Q: What does r2SCAN+rVV10 give for GeSc2S4 (space group No. 160)?
A: The volume is 21.8 Å³ per atom.